First-principles data

densified amorphous SiO2, one CO molecule, at one cell's bottleneck, in a ring of 7 Si and 7 O atoms, centred 1.92 Å from the nearest atom of the undisturbed glass, closest contact O to O 2.35 Å | PBE0-D3(BJ) on r²SCAN+rVV10 geometries (remark: not checked against measurements; the glass is a bond-switching model) | activation energy for permeation, from the gas phase to the top of the easiest path through the glass: 2.43 eV | E$_{a}$ for diffusion (highest transition state on the easiest route through the glass vs. the most stable site): 2.15 eV
organosilicate glass (SiCOH) with CH3/Si = 2/3 (Si$_{27}$C$_{18}$O$_{45}$H$_{54}$ model), one NO molecule, bottleneck geometry for a single cell: centre to nearest atom of the empty glass 1.68 Å, shortest guest–glass separation N···H 2.51 Å | PBE0-D3(BJ) on r²SCAN+rVV10 geometries (remark: not checked against measurements; the glass is a bond-switching model; the search can miss sites where the gas takes an electron or reacts; one of the path's saddles is unconfirmed, so the barrier may be too low; the top is approximate, as no saddle converged) | activation energy for permeation, from the gas phase to the top of the easiest path through the glass: 0.01 eV | E$_{a}$ for diffusion (highest transition state on the easiest route through the glass vs. the most stable site): 0.27 eV
BPSG with an atomic ratio B:P:Si = 3:2:14 (modeled as Si$_{28}$B$_{6}$P$_{4}$O$_{75}$), one CH4 molecule | r²SCAN+rVV10 (remark: not checked against measurements; the glass is a bond-switching model; in some cells counted from a lower form of the glass, or the gas only turns or shifts at the saddle) | energy barrier for permeation from the gas phase to the highest saddle point on the most favourable path through the glass, median across 5 simulation cells: 1.26 eV | E$_{top}$ − E$_{gas}$ for permeation, ZPE included (highest point of the easiest path through the glass above the free-gas level, 5-cell median): 1.41 eV | energy barrier for diffusion along the easiest path through the glass (highest point minus lowest-energy site, median of 5 supercells): 1.49 eV | diffusion barrier including zero-point energy, from the lowest-energy site to the top of the easiest path through the glass (median over 5 cells): 1.57 eV
amorphous SiOCN with 11% H (modelled as Si40O40N18C10H14), one triplet O2 molecule, at one cell's bottleneck, in a ring of 7 Si, 2 N and 5 O atoms, centred 1.73 Å from the nearest atom of the undisturbed glass, closest contact O to O 2.37 Å | PBE0-D3(BJ) on r²SCAN+rVV10 geometries (remark: not checked against measurements; the glass is a bond-switching model; the search can miss sites where the gas takes an electron or reacts) | activation energy for permeation, from the gas phase to the top of the easiest path through the glass: 1.74 eV | E$_{a}$ for diffusion (highest transition state on the easiest route through the glass vs. the most stable site): 1.97 eV
amorphous fluorinated silicon oxide (SiOF) with 7 at.% fluorine (simulation cell Si$_{36}$F$_{8}$O$_{68}$), one He atom, in the ring of 12 Si and 12 O forming one cell's limiting constriction, whose centre lies 2.53 Å from the nearest atom of the undistorted network, shortest contact 2.60 Å for He···O | rev-vdW-DF2 on r²SCAN+rVV10 geometries (remark: not checked against measurements; the glass is a bond-switching model) | activation energy for permeation, from the gas phase to the top of the easiest path through the glass: 0.04 eV | E$_{a}$ for diffusion (highest transition state on the easiest route through the glass vs. the most stable site): 0.09 eV
hydrogenated amorphous silicon carbide (SiC:H) with 42% H (modelled as Si40C44H60), one CH4 molecule, at one cell's bottleneck, centred 1.1 Å from the nearest atom of the undisturbed glass, closest contact H to H 1.73 Å | PBE0-D3(BJ) on r²SCAN+rVV10 geometries (remark: not checked against measurements; the glass is a bond-switching model) | activation energy for permeation, from the gas phase to the top of the easiest path through the glass: 2.49 eV | E$_{a}$ for diffusion (highest transition state on the easiest route through the glass vs. the most stable site): 2.21 eV
SiCO glass without hydrogen (carbon content 9 at.%, represented by Si$_{42}$C$_{10}$O$_{64}$), one Kr atom, diffusion bottleneck of a single cell, in an Si6C1O5 ring, centered 1.8 Å from the closest atom of the guest-free glass, closest contact d(Kr–O) = 2.51 Å | PBE0-D3(BJ) on r²SCAN+rVV10 geometries (remark: not checked against measurements; the glass is a bond-switching model) | activation energy for permeation, from the gas phase to the top of the easiest path through the glass: 4.07 eV | E$_{a}$ for diffusion (highest transition state on the easiest route through the glass vs. the most stable site): 4.43 eV